Calculated properties

Formula & System & Method & Remark & Transition level above valence band of amorphous InGaZn4O7 (+2/0) [eV] \\
\hline
interstitial oxygen near the interface between amorphous Al$_{2}$O$_{3}$ and the underlying amorphous InGaZn$_{4}$O$_{7}$ & 0.1 Å into the amorphous Al2O3 from interface 1, bonded to 2 O at charge +2, bonded to 2 Al + 3 Zn at charge -2 & HISS & one site in one model; not converged with the cell's size; its depth differs with its charge; the same calculation in HSE06 missed its lab check & 1.49 \\